Calculated properties

When NbVW [P-3m1] (applied [0001]–[1-100] shear of +3.6%) is calculated with HISS (remark: doubtful: it relaxed to a cell whose proportions differ from the given one's by over 8%), the lowest zone-centre optic mode frequency (negative when imaginary) is 123.8 cm^-1. When AgAuS2 [C2/m] (ε_[100] = +2%, uniaxial) is calculated with rVV10, the lowest zone-centre optic mode frequency (negative when imaginary) is 48.64 cm^-1.